Simulation summary

## amorphous SiO<sub>2</sub> with 4.1 OH/nm², reaction O-[C3H9Si]* + HfCp(OMe)3 → O-Hf(C5H5)(OMe)2* + [C3H9Si]OMe (HfCp(OMe)3 = (cyclopentadienyl)trimethoxohafnium) at a full inhibitor layer of (dimethylamino)trimethylsilane (bound by SiMe3(NMe2) + H* → SiC3H9* + C2H7N; 2.8 per nm²), less one molecule per cell,, supercell area of 1.45 nm²
rev-vdW-DF2//r2SCAN+rVV10 results
remark: not checked against measurements; an unconfirmed saddle; one patch of a glass that a learned potential made; the slab has a lower form
transition-state energy (relative to the separated reactants): 1.29 eV
activation barrier (from the adsorbed state): 1.89 eV